Simulation summary

Sr6AuN in C2/m, monoclinic, neutral strontium interstitial (Sr_i), 32-atom cell, chemical potentials of the pure elements; PET-OMat-S (machine-learned potential); ΔEf: 1.35 eV